Simulation summary

Ge3InIr4La2 (P-4m2, No. 115) by r²SCAN → bulk modulus 153 GPa
BaCa2LaRh (P4/mmm) by r²SCAN → volume 38 Å^3/atom
Y2Rh3PdGe4 (P-4m2) by r²SCAN → mean Bader atomic volume of yttrium 15.5 Å³, mean Bader atomic volume of rhodium 20.4 Å³, mean Bader atomic volume of palladium 19.2 Å³, mean Bader atomic volume of germanium 16.4 Å³
Ta5Mo4 (P-3m1) by r²SCAN → minimum tantalum–molybdenum bond distance d_min 2.71 Å, NN Mo–Mo separation 2.72 Å
Ge3La2Pd2 (Cmcm, No. 63) by r²SCAN → Ge 4s orbital occupancy per atom 1.4, band center ε_4s − E_F of occupied Ge states -8.66 eV, Ge 4p orbital occupancy per atom 2.8, band center ε_4p − E_F of occupied Ge states -2.82 eV
Br5RbSrZn (C2/c, No. 15) by r2SCAN+rVV10 → minimum zinc–bromine bond distance d_min 2.41 Å, minimum strontium–bromine bond distance d_min 2.90 Å, minimum rubidium–bromine bond distance d_min 3.28 Å
spinel cadmium chromium sulfide (Fd-3m, No. 227) by r²SCAN → average chromium spin moment with its induced spin polarisation included 3 Bohr magnetons
C15 HfNi2 by r²SCAN → L* (CIELAB colour) 85, CIELAB a* 0.00, b* 10, CIELAB chroma C* 10
BaGeMoO6 (P312, No. 149) by HSE06 → calculated smallest valence-to-conduction band separation at the same k-point 3.05 eV, calculated SOC-corrected band gap 3.03 eV
Cu2GaHoO7Sr2 (Ima2, No. 46) by r²SCAN → total magnetic moment μ_tot excluding 4f electrons 0.00 μB per formula unit
CaPdIn6 (P4/mmm) by r²SCAN → NN In–In separation 2.75 Å, minimum palladium–indium bond distance d_min 2.78 Å, minimum calcium–indium bond distance d_min 3.52 Å
Al4Hf3Pt2 (C2/m, No. 12) by r²SCAN → imaginary part of the interband dielectric function at 3 eV 13, imaginary part of the interband dielectric function at 5 eV 11
AcGaO6Ru (P-31c, No. 163) by r²SCAN → effective hole mass parallel to the ab plane 8.5 m_e, hole effective mass along the c axis 8.0 m_e
Ca3Co2Te2O12 (P1) by r2SCAN+U → volume 12 Å^3/atom
RbLiCe2Se4 (Cmcm) by r2SCAN+rVV10 → distance to the convex hull 0.0 meV atom⁻¹, E_coh per atom 4.72 eV/atom, crystal density 4.89 g/cm^3
SeTe2Y (Cmcm, No. 63) by r2SCAN+rVV10 → elastic stiffness C44 15.3 GPa, elastic stiffness C55 56.6 GPa, elastic stiffness C66 16.3 GPa